First-principles data

β-Ga2O3 in C2/m, Cr dopant on a Ga site (Cr_Ga), charge 0, spin 3/2, on the Ga site with 6 O at a mean 2.00 Å, about Cs symmetry, nucleus: Cr with 6 O at 1.96 to 2.04 Å, part of the defect and with the most spin by DD-PBE0 on HSE06 geometries (remark: not checked against measurements; the sign means little, as η is near 1) => quadrupole coupling eQVzz/h of ⁵³Cr 4.54 MHz
Si, Al-Cr pair (Al_Si–Cr_i), charge +1, spin 2, about Cs symmetry, nucleus: Cr with 1 Al at 2.48 Å and 9 Si at 2.53 to 2.83 Å, part of the defect and with the most spin by DD-PBE0 on HSE06 geometries (remark: not checked against measurements) => quadrupole coupling eQVzz/h of ⁵³Cr 13.8 MHz
cubic In2O3, Cr dopant on an In site (Cr_In), charge 0, spin 3/2, on the In site with 6 O at a mean 2.18 Å, about S6 symmetry, nucleus: Cr with 6 O at 2.05 Å, part of the defect and with the most spin by PBEsol on HSE06 geometries (remark: not checked against measurements) => quadrupole coupling eQVzz/h of ⁵³Cr -8.60 MHz
4H-SiC, Cr dopant on a Si site (Cr_Si), 4H polytype, charge +1, spin 1/2, on the hexagonal site of Si, about C1 symmetry, nucleus: Cr with 4 C at 1.89 to 1.90 Å, part of the defect and with the most spin by DD-PBE0 on HSE06 geometries (remark: not checked against measurements) => quadrupole coupling eQVzz/h of ⁵³Cr -22.8 MHz
monoclinic HfO2 in P21/c, Cr dopant on a Hf site (Cr_Hf), charge 0, spin 1, about C1 symmetry, nucleus: Cr with 6 O at 1.80 to 2.28 Å, part of the defect and with the most spin by PBEsol on HSE06 geometries (remark: not checked against measurements) => quadrupole coupling eQVzz/h of ⁵³Cr 19.7 MHz